Computed values

compound, space group, system, method, remark, result, observed
layered Ruddlesden-Popper perovskite Ba3Hf2O7, -, "(001) film at -2% biaxial strain, space group Ccce, the ideal Ruddlesden-Popper cell's axes a ≤ b", LDA, not checked against measurements, unit cell parameter a 4.041 Å; lattice parameter b 4.041 Å; c-axis length 21.817 Å; V per formula unit 178.14 Å³; average inter-octahedral bond angle at the shared anions 170.3 °, -
rock salt Al0.75Sc0.25N with Mg on 4.17% of the cation sites and Zr on 4.17% of the cation sites, -, "stress-free, one quasi-random Al32Sc12Zr2Mg2N48 cell", r²SCAN+rVV10, not checked against measurements, a lattice parameter 4.211 Å, -
polar Pca2₁ phase of ZrO2 with 6.25 cat.% Ca and 12.5 cat.% Ta, -, "fully relaxed Zr26Ta4Ca2O64 supercell, one special quasi-random structure", GGA-PBEsol, not checked against measurements, a lattice parameter 5.252 Å; lattice constant b 5.043 Å; unit-cell parameter c 5.084 Å, -
perovskite-type KTaO3, -, "(110) film at +2% biaxial strain, space group Cmm2, pseudocubic axes a ≤ b", GGA-PBEsol, not checked against measurements, unit cell parameter a 3.999 Å; lattice parameter b 4.000 Å; c-axis length 4.066 Å; V per formula unit 65.01 Å³; average inter-octahedral bond angle at the shared anions 176.0 °; largest departure of a unit-cell angle from 90° 1.9 °, -
ZrN, Fm-3m, under a constant hydrostatic pressure of 4 GPa, RPBE, -, unit-cell parameter a 4.594 Å, "ZrN (fcc, Fm-3m) at ambient pressure: a = 4.577 Å"
"Zn-Hf co-doped h-BN-like AlN (16.7% Zn, 16.7% Hf of cation sites), constrained to be planar", -, "epitaxial constraint: wurtzite-phase (0001), biaxial strain -2%, single quasirandom configuration, Al32Zn8Hf8N48", GGA-PBEsol, not checked against measurements, a lattice parameter 3.154 Å; unit-cell parameter c 4.750 Å, -
cation-deficient rocksalt Zn0.67Mg0.33O with 2.08% Zr and 2.08% compensating vacancies on the cation sublattice, -, "fully relaxed Zn30Mg16ZrO48 supercell, one special quasi-random structure", GGA-PBEsol, not checked against measurements, a lattice parameter 4.257 Å, -
Ca/Nb co-doped rocksalt GaN with 16.7% Ca and 8.33% Nb on the cation sites, -, "fully relaxed Ga36Ca8Nb4N48 supercell, one special quasi-random structure", GGA-PBEsol, not checked against measurements, a lattice parameter 4.429 Å, -
layered hexagonal (held flat) AlN with Ca on 16.7% of the cation sites and Si on 16.7% of the cation sites, -, "clamped to the wurtzite phase's (0001) plane at -2% biaxial strain, one quasi-random Al32Ca8Si8N48 cell", LDA, not checked against measurements, a lattice parameter 3.099 Å; unit-cell parameter c 5.063 Å, -
"Sr/Ge co-doped zinc-blende AlN (8.33% Sr and 8.33% Ge, as fractions of cation sites)", -, "fully relaxed Al40Sr4Ge4N48 supercell, one special quasi-random structure", LDA, not checked against measurements, a lattice parameter 4.436 Å, -
"Zn-Sn co-doped h-BN-like AlN (8.33% Zn, 8.33% Sn of cation sites), constrained to be planar", -, "fully relaxed Al40Zn4Sn4N48 supercell, one special quasi-random structure", LDA, not checked against measurements, a lattice parameter 3.309 Å; unit-cell parameter c 4.254 Å, -
rocksalt MgO/BeO (111) superlattice, -, "P21/m structure, 4/2 cation layers per period, no external stress, a ≤ b ≤ c in pseudocubic notation", r²SCAN+rVV10, not checked against measurements, unit cell parameter a 3.975 Å; lattice parameter b 3.975 Å; c-axis length 4.418 Å; V per formula unit 17.44 Å³; largest departure of a unit-cell angle from 90° 2.3 °, -
perovskite SrZrO3 with 1 Ga for Zr and 1 F for O in 8 formula units, -, "lowest arrangement found, stress-free, space group P1, pseudocubic axes a ≤ b ≤ c", GGA-PBEsol, not checked against measurements, unit cell parameter a 4.062 Å; lattice parameter b 4.064 Å; c-axis length 4.087 Å; V per formula unit 67.47 Å³; average inter-octahedral bond angle at the shared anions 156.0 °; largest departure of a unit-cell angle from 90° 0.4 °, -
"layered hexagonal phase of Zn0.67Mg0.33O with germanium on 4.17% of the cation sites and a compensating cation-vacancy concentration of 4.17% of those sites, constrained to stay flat", -, "fully relaxed Zn28Mg16Ge2O48 supercell, one special quasi-random structure", GGA-PBEsol, not checked against measurements, a lattice parameter 3.443 Å; unit-cell parameter c 4.339 Å, -
polar orthorhombic Pca2_1 phase of HfO2 with 12.5% of its cations replaced by La plane by plane in adjacent planes normal to its a axis and 3.12% of its O sites vacant for charge compensation, -, "no external stress, supercell composition Hf28La4O62", r²SCAN, not checked against measurements, a lattice parameter 5.299 Å; lattice constant b 5.120 Å; unit-cell parameter c 5.130 Å, -
polar orthorhombic (Pca21) Hf0.5Zr0.5O2 with Zn on 3.12% of the cation sites and W on 3.12% of the cation sites, -, "stress-free, one quasi-random Hf15Zr15ZnWO64 cell", r²SCAN+rVV10, not checked against measurements, a lattice parameter 5.247 Å; lattice constant b 5.031 Å; unit-cell parameter c 5.059 Å, -
zinc blende GaN with Sr on 25% of the cation sites and Ti on 25% of the cation sites, -, "stress-free, one quasi-random Ga24Sr12Ti12N48 cell", LDA, not checked against measurements, a lattice parameter 4.724 Å, -
Li/Ti co-doped rocksalt GaN with 4.17% Li and 8.33% Ti on the cation sites, -, "fully relaxed Ga42Ti4Li2N48 supercell, one special quasi-random structure", GGA-PBEsol, not checked against measurements, a lattice parameter 4.226 Å, -
layered hexagonal (held flat) ZnO with Se on 4.17% of the anion sites, -, "no external stress, supercell composition Zn48O46Se2", LDA, not checked against measurements, a lattice parameter 3.387 Å; unit-cell parameter c 4.537 Å, -
"Mg-Ge co-doped h-BN-like GaN (12.5% Mg, 12.5% Ge of cation sites), constrained to be planar", -, "fully relaxed Ga36Mg6Ge6N48 supercell, one special quasi-random structure", r²SCAN, not checked against measurements, a lattice parameter 3.333 Å; unit-cell parameter c 4.638 Å, -
zinc blende AlN with Mg on 12.5% of the cation sites and compensating vacancies on 4.17% of the N sites, -, "stress-free, one quasi-random Al42Mg6N46 cell", r²SCAN+rVV10, not checked against measurements, a lattice parameter 4.421 Å, -
Ruddlesden-Popper Sr4Hf3O10, -, "(001) film at -2% biaxial strain, space group P21/c, the ideal Ruddlesden-Popper cell's axes a ≤ b", LDA, not checked against measurements; the Ruddlesden-Popper cell can't hold tilts that may lower it, unit cell parameter a 3.963 Å; lattice parameter b 3.963 Å; c-axis length 29.351 Å; V per formula unit 230.46 Å³; average inter-octahedral bond angle at the shared anions 156.8 °; largest departure of a unit-cell angle from 90° 0.3 °, -
polar Pca2₁ phase of Hf0.5Zr0.5O2 with 12.5 cat.% Al and 6.25 cat.% Mo, -, "fully relaxed Hf13Zr13Al4Mo2O64 supercell, one special quasi-random structure", LDA, not checked against measurements, a lattice parameter 5.195 Å; lattice constant b 4.945 Å; unit-cell parameter c 4.978 Å, -
polar Pca2₁ phase of HfO2 with 3.12 cat.% Ba and 6.25 cat.% Ta, -, "fully relaxed Hf29Ta2BaO64 supercell, one special quasi-random structure", HSE06, not checked against measurements, a lattice parameter 5.266 Å; lattice constant b 5.052 Å; unit-cell parameter c 5.083 Å, -
zinc-blende-type AlN alloyed with Sb at a cation fraction of 8.33%, -, "fully relaxed Al44Sb4N48 supercell, one special quasi-random structure", r²SCAN+rVV10, not checked against measurements, a lattice parameter 4.426 Å, -
"yttrium-substituted rock-salt MgO with 2 Mg vacancies, 4 Y for Mg per 16 formula units", -, "minimum-energy configuration among those sampled, fully optimized, C2 symmetry, a ≤ b ≤ c in pseudocubic notation", GGA-PBEsol, not checked against measurements, unit cell parameter a 4.295 Å; lattice parameter b 4.467 Å; c-axis length 4.467 Å; V per formula unit 21.42 Å³; largest departure of a unit-cell angle from 90° 1.2 °, -
perovskite CaTiO3 with 2 K for Ca and 2 Ta for Ti in 8 formula units, -, "one quasi-random cell, stress-free, space group Cc, pseudocubic axes a ≤ b ≤ c", GGA-PBEsol, not checked against measurements, unit cell parameter a 3.854 Å; lattice parameter b 3.854 Å; c-axis length 3.885 Å; V per formula unit 57.71 Å³, -
Ruddlesden-Popper-type Sr4Ti3O10 with zirconium substituting for 2 of the titanium atoms in 2 formula units, -, "lowest-energy configuration found, zero stress, SG P21/c, ideal RP-cell axes a ≤ b", r²SCAN+rVV10, not checked against measurements; the Ruddlesden-Popper cell can't hold tilts that may lower it, unit cell parameter a 3.946 Å; lattice parameter b 3.946 Å; c-axis length 28.603 Å; V per formula unit 222.68 Å³; average inter-octahedral bond angle at the shared anions 170.0 °; largest departure of a unit-cell angle from 90° 0.1 °, -
perovskite-type NaTaO3, -, "(111) epilayer with 0% biaxial strain, sp. gr. P21/c, pseudocubic a ≤ b ≤ c", r²SCAN+rVV10, not checked against measurements; functionals give different space groups, unit cell parameter a 3.857 Å; lattice parameter b 3.857 Å; c-axis length 3.877 Å; V per formula unit 57.67 Å³; average inter-octahedral bond angle at the shared anions 155.2 °; largest departure of a unit-cell angle from 90° 0.3 °, -
Ruddlesden-Popper Sr4Ti3O10 with 2 La_Sr + 2 Na_Sr in a supercell of 2 formula units, -, "lowest arrangement found, stress-free, space group Pc, the ideal Ruddlesden-Popper cell's axes a ≤ b", LDA, not checked against measurements; the Ruddlesden-Popper cell can't hold tilts that may lower it; its symmetry isn't settled, unit cell parameter a 3.816 Å; lattice parameter b 3.816 Å; c-axis length 27.870 Å; V per formula unit 202.90 Å³; average inter-octahedral bond angle at the shared anions 165.1 °; largest departure of a unit-cell angle from 90° 0.2 °, -
"Li-Hf co-doped h-BN-like GaN (12.5% Li, 25% Hf of cation sites), constrained to be planar", -, "fully relaxed Ga30Hf12Li6N48 supercell, one special quasi-random structure", r²SCAN, not checked against measurements, a lattice parameter 3.449 Å; unit-cell parameter c 4.603 Å, -
"Ca-Ti co-doped h-BN-like GaN (8.33% Ca, 8.33% Ti of cation sites), constrained to be planar", -, "epitaxial constraint: wurtzite-phase (0001), biaxial strain +2%, single quasirandom configuration, Ga40Ca4Ti4N48", r²SCAN+rVV10, not checked against measurements, a lattice parameter 3.304 Å; unit-cell parameter c 4.775 Å, -